YZr2N3 (P-3m1) | HSE | E_f -1.86 eV/atom
Ag1 Li1 Mg1 O2 (C2/m, no. 12) | GGA-PBEsol | E_f -1.47 eV/atom
Hf3 N1 Ta1 (Pm-3m, no. 221) | GGA-PBEsol | E_f -0.77 eV/atom
P2 Sc1 Ti1 (R-3m, no. 166) | r²SCAN | E_f -1.47 eV/atom
Hg1 Mg2 Se6 Zn3 (P3m1, no. 156) | HSE | E_f -0.94 eV/atom
ordered Mo₀.₅W₀.₅Rh₃ (P-6m2, no. 187) | AM05+SOC (remark: doubtful: it includes the strain energy of another functional's geometry) | E_f -0.27 eV/atom
Ag2 In1 Zn1 (R3m, no. 160) | HSE (remark: doubtful: it includes the strain energy of another functional's geometry) | E_f 0.03 eV/atom
Ga3 Hf1 Zn3 (R-3m, no. 166) | WC (remark: doubtful: it includes the strain energy of another functional's geometry) | E_f -0.19 eV/atom
BaLiSn (P63/mmc) | MS-PBEl (remark: doubtful: it includes the strain energy of another functional's geometry) | E_f -0.46 eV/atom
Sr2TaNbO7 (Cm) | HSE | E_f -3.04 eV/atom
GaGe2Sb (I-42d) | r²SCAN | E_f -0.01 eV/atom
MgLaCu2 (P63/mmc) | r²SCAN | E_f -0.15 eV/atom
Cs1 Rb1 Se1 Zn1 (F-43m, no. 216) | GGA-PBEsol | E_f -0.50 eV/atom
LaTaN2O (Pmc21) | r²SCAN | E_f -2.24 eV/atom
GaAl3Sb4 (Pmm2) | r2SCAN+SOC | E_f -0.26 eV/atom
Cd2 Cl7 Tl3 (I4/mmm, no. 139) | SevenNet-0 (machine-learned potential) | E_f -1.12 eV/atom